DFT results

compound & system & functional & remark & binding energy (positive if bound) relative to 4 separate atoms of interstitial H 4.9 Å into the 4H-SiC (Fermi level at the VBM of 4H-SiC) [eV] & binding energy (positive if bound) relative to 4 separate atoms of interstitial H 4.9 Å into the 4H-SiC (Fermi level at mid-gap of 4H-SiC) [eV] & binding energy (positive if bound) relative to 4 separate atoms of interstitial H 4.9 Å into the 4H-SiC (Fermi level at the CBM of 4H-SiC) [eV] \\
\hline
C vacancy with added 4 H near the interface of nitrided SiO2 on the polar faces of 4H-SiC & 3.8 Å inside 4H-SiC at interface 1 with nitrided SiO$_2$ (Si face, (0001)) & r²SCAN & one site in one model; not checked against measurements & 2.73 & 9.76 & 4.24 \\